compound, space group, expt., theory, result
Au, Fm-3m, "density 19.28 g/cm³ (fcc, 293 K, X-ray diffraction), a = 4.08 Å (fcc)", PBEsol, density 19.30 g/cm³; mean distance to the nearest neighbour 2.883 Å; lattice constant a 4.077 Å; mean distance from the Au site to its 12 nearest neighbours 2.883 Å
Cd2WGeO6, R3, -, PBE, density 7.174 g/cm³; mean distance to the nearest neighbour 2.032 Å; lattice constant a 5.611 Å; lattice constant c 14.70 Å; mean distance from the W site to its 6 nearest neighbours 1.968 Å
ScGaAl2Sb4, P4/mmm, -, r²SCAN, density 5.595 g/cm³; mean distance to the nearest neighbour 2.870 Å; lattice constant a 4.071 Å; lattice constant c 11.74 Å; mean distance from the Sb site to its 6 nearest neighbours 2.898 Å
Ba2LaCu2NbO8, P4/mmm, -, r²SCAN, density 6.657 g/cm³; mean distance to the nearest neighbour 2.145 Å; lattice constant a 3.976 Å; lattice constant c 12.01 Å; mean distance from the Nb site to its 6 nearest neighbours 1.979 Å
LiAuTa2O6, R3, -, PBE, density 9.241 g/cm³; mean distance to the nearest neighbour 2.008 Å; lattice constant a 5.395 Å; lattice constant c 14.15 Å; mean distance from the Au site to its 3 nearest neighbours 2.310 Å
tungsten mononitride, P6_3/mmc, WN (phase not stated): density 15940 kg/m³, PBEsol, density 16.48 g/cm³; mean distance to the nearest neighbour 2.177 Å; lattice constant a 2.828 Å; lattice constant c 5.758 Å; mean distance from the W site to its 6 nearest neighbours 2.177 Å
NbSn4S8Se2, P3m1, -, rev-vdW-DF2, density 4.759 g/cm³; mean distance to the nearest neighbour 2.592 Å; lattice constant a 3.657 Å; lattice constant c 29.59 Å; mean distance from the Nb site to its 6 nearest neighbours 2.541 Å
Sc3Al2InN6, P31m, -, PBEsol, density 4.146 g/cm³; mean distance to the nearest neighbour 1.978 Å; lattice constant a 5.897 Å; lattice constant c 5.156 Å; mean distance from the Sc site to its 4 nearest neighbours 2.067 Å
ordered Hg0.5Zn0.5Te, P3m1, -, PBE, density 6.534 g/cm³; mean distance to the nearest neighbour 2.736 Å; lattice constant a 4.524 Å; lattice constant c 7.471 Å; mean distance from the Hg site to its 4 nearest neighbours 2.844 Å
Sr7CaSn8O24, Pm-3m, -, PBE, density 5.958 g/cm³; mean distance to the nearest neighbour 2.222 Å; lattice constant a 8.212 Å; mean distance from the Sn site to its 6 nearest neighbours 2.053 Å
HfPdSi2, Pmma, -, PBE, density 8.674 g/cm³; mean distance to the nearest neighbour 2.574 Å; lattice constant a 7.402 Å; lattice constant b 3.677 Å; lattice constant c 4.798 Å; mean distance from the Pd site to its 6 nearest neighbours 2.575 Å
Cd2SnGeAs4, Fmm2, -, r²SCAN, density 5.534 g/cm³; mean distance to the nearest neighbour 2.532 Å